PET-MAD-S 1.6 (machine-learned potential) run on Ca2Pd2SnGe3 (Cm) finished: bulk modulus K = 70 GPa
DFT-PBEsol run on Mo2Pd3 (I4/mmm) finished: bulk modulus K = 241 GPa
SevenNet-0 (machine-learned potential) run on Mn4NiAuN2 (P-6m2) finished: bulk modulus K = 121 GPa
DFT-HSE06 run on SrMg2Rh2 (I4/mmm) finished: bulk modulus K = 69 GPa
DFT-PBEsol run on Nb2Fe (I4/mcm) finished: bulk modulus K = 212 GPa
SevenNet-l3i5 (machine-learned potential) run on Ni3PdAu2Zn2 (Fmmm) finished: bulk modulus K = 145 GPa
PET-OMAD-S (machine-learned potential) run on Cs2AuCuSeS (P1) finished: bulk modulus K = 16 GPa
PET-OMat-S (machine-learned potential) run on ordered HfPtZn0.75Cd0.25 (P-1) finished: bulk modulus K = 152 GPa
EAM (force field) run on TaNiCu (P-6m2) finished: bulk modulus K = 146 GPa
MACE-MPA-0 (machine-learned potential) run on Nb4Co4Ga2SbAs (I-4) finished: bulk modulus K = 177 GPa
DFT-PBEsol run on In6GaAs2Sb5 (R3m) finished: bulk modulus K = 46 GPa
DFT-r2SCAN run on Mn3Cr3Fe5Si5 (R3m) (remark: doubtful) finished: bulk modulus K = 151 GPa
EAM (force field) run on FePdPt3 (Cm) finished: bulk modulus K = 276 GPa
DFT-PBEsol run on ordered Mg0.5Cd0.25Zn0.25O (Cmmm) finished: bulk modulus K = 162 GPa
DFT-r2SCAN run on ordered ScZrSe1.5S1.5 (Pm) finished: bulk modulus K = 48 GPa
DFT-PBEsol run on ScAgTe2O8 (Cmmm) finished: bulk modulus K = 145 GPa
SevenNet-0 (machine-learned potential) run on Ta3VPt4 (Fmm2) finished: bulk modulus K = 234 GPa
DFT-PBEsol run on Ba4AgAuO4F2 (C2/m) finished: bulk modulus K = 49 GPa
DFT-PBEsol run on Ga2SiTe (I-42d) finished: bulk modulus K = 57 GPa
r2SCAN+D3(BJ) run on ZrSiS4 (P2/m) finished: bulk modulus K = 39 GPa
PET-MAD-S 1.6 (machine-learned potential) run on Cu2HfS3 (P2_1/m) finished: bulk modulus K = 55 GPa
PET-OMAD-S (machine-learned potential) run on Sc5SiSe4 (I4/m) finished: bulk modulus K = 82 GPa
DFT-r2SCAN run on Fe2Co3Pt2 (C2/m) (remark: doubtful: it relaxed to a cell whose proportions differ from the given one's by over 8%) finished: bulk modulus K = 203 GPa
EAM (force field) run on TiCu9 (C2/m) finished: bulk modulus K = 92 GPa